electron-induced heterolytic cleavage GeHF2Cl → GeHFCl⁺ + F⁻ in the gas phase / PBE0-D3(BJ)//ωB97X-D3(BJ) (remark: not checked against measurements) / thermochemical threshold Eth(0 K): 10.54 eV
gas-phase electron-impact dissociative ionization e + AlCl2Br → AlClBr⁺ + Cl + 2e / PBE0-D3(BJ)//ωB97X-D3(BJ) (remark: not checked against measurements) / thermochemical threshold Eth(0 K): 12.57 eV
gas-phase ion-pair formation e⁻ + FeCp(CO)2 → Fe(CO)2⁺ + Cp⁻ + e⁻ / PBE0-D3(BJ)//ωB97X-D3(BJ) (remark: not checked against measurements) / thermochemical threshold Eth(0 K): 8.51 eV
gas-phase dissociative ionization e⁻ + InBr3(OMe2) → InBr2(OMe2) + Br⁺ + 2 e⁻ / ωB97M-V//ωB97X-D3(BJ) (remark: not checked against measurements) / thermochemical threshold Eth(0 K): 15.08 eV
electron-induced heterolytic cleavage C2F5Br → CF2BrCF2⁺ + F⁻ in the gas phase, parent molecule: bromopentafluoroethane / CCSD(T)//ωB97X-D3(BJ) (remark: not checked against measurements) / thermochemical threshold Eth(0 K): 10.75 eV
gas-phase ion-pair formation e⁻ + SiMe3(StBu) → SiMe3⁺ + StBu⁻ + e⁻ / PBE0-D3(BJ)//ωB97X-D3(BJ) (remark: not checked against measurements) / thermochemical threshold Eth(0 K): 8.04 eV
gas-phase electron-impact dissociative ionization e + RuFCl2 → RuCl2⁺ + F + 2e / CCSD(T)//ωB97X-D3(BJ) (remark: not checked against measurements) / thermochemical threshold Eth(0 K): 13.04 eV
reaction Mo(C4H6)(CO)2(g) + e⁻ → Mo(C4H6)(CO)⁺(g) + CO(g) + 2e⁻, ligand: butadiene / r2SCAN-D4//ωB97X-D3(BJ) (remark: not checked against measurements; a ground state's spin is unsure) / thermochemical threshold Eth(0 K): 8.82 eV